Computed values

Calculations on barium strontium calcium sulfide (Ba2SrCaS4) [P2/m] with AM05 (remark: doubtful: it includes the strain energy of another functional's geometry) yield an E_f of -2.04 eV/atom.
With DFT (PBEsol), we obtain for intermetallic Fe5CoPtNi5 [Cm] an E_f of -0.05 eV/atom.
Calculations on MgAgCu [P4/nmm] with DFT (r2SCAN) yield an E_f of -0.07 eV/atom.
With hybrid DFT (HSE06), we obtain for beryllium silver tin selenide (BeAg2SnSe4) [I-4] (remark: doubtful: it includes the strain energy of another functional's geometry) an E_f of -0.48 eV/atom.
With r²SCAN+SOC, we obtain for AgTeF6 [Fm-3m] (remark: doubtful: it includes the strain energy of another functional's geometry) an E_f of -1.86 eV/atom.
With hybrid DFT (HSE06), we obtain for La3Ga2Ge4 [C2/m] (remark: doubtful: it includes the strain energy of another functional's geometry) an E_f of -0.79 eV/atom.
Calculations on Y4N2STeSe [Cm] with DFT (LDA) (remark: doubtful: it includes the strain energy of another functional's geometry) yield an E_f of -2.12 eV/atom.
With hybrid DFT (HSE06), we obtain for lanthanum nickel germanide (LaNiGe2) [Cmcm] (remark: doubtful: it includes the strain energy of another functional's geometry) an E_f of -0.85 eV/atom.
Calculations on yttrium palladium zinc silicide (Y3PdZn3Si2) [P-62m] with DFT (LDA) (remark: doubtful: it includes the strain energy of another functional's geometry) yield an E_f of -0.74 eV/atom.
Calculations on Nb2WSe2S4 [Cm] with HSE06+D3(BJ) (remark: doubtful: it includes the strain energy of another functional's geometry) yield an E_f of -0.94 eV/atom.
Calculations on intermetallic LaCdIn2Al4 [P4/mmm] with BEEF-vdW yield an E_f of -0.02 eV/atom.
With MS-PBEl, we obtain for intermetallic Hf5Ru4In [P4/mmm] (remark: doubtful: it includes the strain energy of another functional's geometry) an E_f of -0.69 eV/atom.